Calculated properties

Mg8SeTe7 [Fmm2]; r2SCAN+D3(BJ); direction-averaged hole mass m_h (harmonic mean) 0.767 m0
cubic NiLuLiSi [F4̄3m, cubic]; r2SCAN; direction-averaged hole mass m_h (harmonic mean) 0.318 m0; Voigt–Reuss–Hill shear modulus 62.66 GPa; E_Hill 158.1 GPa; elastic stiffness constant C11 192.1 GPa; elastic stiffness constant C12 69.55 GPa
CuReO4 [I41cd]; rev-vdW-DF2 (remark: doubtful); direction-averaged hole mass m_h (harmonic mean) 5.524 m0
tetragonal CdRb₂GeSe₄ [I4̄, tetragonal], +3% shear, axes [100] and [001]; PBEsol; direction-averaged hole mass m_h (harmonic mean) 0.644 m0; E(ε) − E(0) 0.778 meV/atom; τ 0.265 GPa